{"compound": "Mn4C", "space_group": "Pm-3m", "method": "DFT (r2SCAN)", "shear modulus [GPa]": 94, "elastic modulus (E) [GPa]": 216}
{"compound": "Ag16IrSe8Sn7Te16", "space_group": "#6", "method": "r²SCAN+rVV10", "shear modulus [GPa]": 11, "elastic modulus (E) [GPa]": 30}
{"compound": "FScSe", "space_group": "#63", "method": "DFT (r2SCAN)", "shear modulus [GPa]": 36, "elastic modulus (E) [GPa]": 92}
{"compound": "HfN3Ti2", "space_group": "#71", "method": "DFT (PBEsol)", "shear modulus [GPa]": 180, "elastic modulus (E) [GPa]": 446}
{"compound": "FeHf16O48Zn15", "space_group": "#1", "method": "DFT (r2SCAN)", "shear modulus [GPa]": 77, "elastic modulus (E) [GPa]": 205}
{"compound": "orthorhombic lanthanum titanium trioxide", "space_group": "#62", "method": "r²SCAN+rVV10", "shear modulus [GPa]": 73, "elastic modulus (E) [GPa]": 191}
{"compound": "CsIr2O6", "space_group": "Fd-3m", "method": "DFT (PBEsol)", "shear modulus [GPa]": 78, "elastic modulus (E) [GPa]": 196}
{"compound": "Al7O48SbTa16", "space_group": "#69", "method": "DFT (r2SCAN)", "shear modulus [GPa]": 122, "elastic modulus (E) [GPa]": 310}